r²SCAN+rVV10 gives a 2D form of Cr<sub>2</sub>Se<sub>2</sub>ClI in Pmm2 (1 layer) (remark: doubtful) an electron affinity of 5.93 eV.
HSE gives a (110) slab of defect wurtzite HC<sub>2</sub>N<sub>3</sub> (11.6 Å film) an electron affinity of 2.96 eV.
r²SCAN gives the (100) surface of Cd5HgTe6 in C2 (20.7 Å film) an electron affinity of 4.17 eV.
r²SCAN gives the (11-20) surface of SrAlSiH in P3m1 (8.4 Å film) an electron affinity of 3.29 eV.
HSE12 gives the (001) surface of LiCaSb in Pnma (8.2 Å film) an electron affinity of 1.70 eV.
GGA-PBEsol predicts that a 2D form of U<sub>2</sub>O<sub>4</sub>BrCl has an electron affinity of 5.61 eV.
HSE gives a (010) slab of Cd<sub>4</sub>HgTe<sub>5</sub> in Cm (6.9 Å film) an electron affinity of 3.61 eV.
r²SCAN gives the (001) surface of Cs2PdH2 in Pnnm (10.8 Å film) an electron affinity of 0.86 eV.
HSE gives a (010) slab of MgZn<sub>4</sub>Se<sub>4</sub>Te in Imm2 (6.1 Å film) an electron affinity of 3.38 eV.
HSE gives the (110) surface of KAuC2 in P4/mmm (6.0 Å film) an electron affinity of 2.32 eV.
LDA predicts that a (11-20) slab of AlGaN<sub>2</sub> in P3m1 (6.3 Å film) has an electron affinity of 3.86 eV.
MS1 predicts that a (11-20) slab of MgZn<sub>3</sub>S<sub>3</sub>Se in P3m1 (3.9 Å film) has an electron affinity of 2.88 eV.
vdW-DF3-opt1 gives a (11-20) slab of BaGeOsO<sub>6</sub> in P312 (7.7 Å film) an electron affinity of 4.94 eV.
vdW-DF2 gives a 2D form of MgMn<sub>2</sub>Cl<sub>6</sub> in C2/m (2 layers) (remark: not the ground state) an electron affinity of 5.27 eV.
HISS predicts that a (11-20)-oriented film of Rb<sub>2</sub>K<sub>2</sub>BeAs<sub>2</sub> (about 8 Å thick (on the ordered crystal's own axes)) has an electron affinity of 2.18 eV.
r²SCAN gives a (11-20) slab of CsCoF<sub>3</sub> in P6<sub>3</sub>/mmc (6.2 Å film) an electron affinity of 2.66 eV.
EV93 gives a (010) slab of SbAlTe<sub>3</sub> in P2<sub>1</sub>/m (4.0 Å film) an electron affinity of 3.29 eV.
r²SCAN gives the (100) surface of In4GaP5 in I-4 (9.1 Å film) an electron affinity of 3.54 eV.
r²SCAN gives a (10-11) slab of CeTi<sub>2</sub>O<sub>6</sub> in P-31m (13.0 Å film) an electron affinity of 5.50 eV.
r²SCAN predicts that a (10-10) slab of Sn<sub>2</sub>GeSi in P-3m1 (3.7 Å film, hydrogen-capped) has an electron affinity of 3.86 eV.
r²SCAN predicts that a (010) slab of In<sub>2</sub>AlNP<sub>2</sub> in Imm2 (7.9 Å film) has an electron affinity of 4.17 eV.
BLYP predicts that a (010) slab of Rb<sub>2</sub>CaSn<sub>2</sub>Se<sub>4</sub> in C2/m (4.2 Å film) has an electron affinity of 2.83 eV.
HSE gives the (010) surface of Sr2Ag2ZrS5 in C2/m (5.8 Å film) an electron affinity of 4.17 eV.
r²SCAN predicts that a selenium-for-iodine substitution in a sheet of SrHI (strontium hydride iodide) (1 in 8) (remark: doubtful) has an electron affinity of 5.72 eV.
MS0 gives a 2D form of InSbO<sub>3</sub> in R-3 (2 layers) an electron affinity of 2.23 eV.
rVV10 gives a (010) slab of HgSbTeI in Cm (6.4 Å film) an electron affinity of 4.14 eV.
r²SCAN gives a (010) slab of Zr<sub>2</sub>TiGeO<sub>8</sub> in Imm2 (9.9 Å film) an electron affinity of 5.17 eV.
HISS+SOC gives a (110) slab of In<sub>2</sub>SeS in Pmn2<sub>1</sub> (7.6 Å film) an electron affinity of 4.60 eV.
r²SCAN+D3(BJ) gives a 2D form of In<sub>2</sub>Ga<sub>2</sub>S<sub>3</sub>Se in Cm (2 layers) (remark: doubtful) an electron affinity of 4.29 eV.
LDA predicts that a (110) slab of Tl<sub>2</sub>Pd<sub>3</sub>Se<sub>4</sub> in Fmmm (10.8 Å film) has an electron affinity of 4.98 eV.
As measured, Cs2O (R-3m) has an electron affinity of 0.6 eV. r²SCAN gives a (11-20) slab of anti-CdCl2-type cesium monoxide (6.2 Å film) an electron affinity of 1.21 eV.
HSE gives a (11-20) slab of CdZn<sub>3</sub>Se<sub>3</sub>Te in P3m1 (6.2 Å film) an electron affinity of 3.38 eV.